Calculated properties

* scandium indium oxide (Sc3InO6) (space group Pc): PBEsol (remark: doubtful: it includes the strain energy of another functional's geometry) energy of mixing ΔE_mix (reference states: In2O3 and Sc2O3, both in space group Pbcn) 11.96 meV atom⁻¹